Calculated properties

## KSbS2 [C2/c], (001) facet, 11.9 Å thick layer
PBE results
ionization potential: 4.78 eV

## cubic K2PtBr6 [Fm-3m], (111) surface, 5.8 Å film
r²SCAN results
ionization potential: 6.57 eV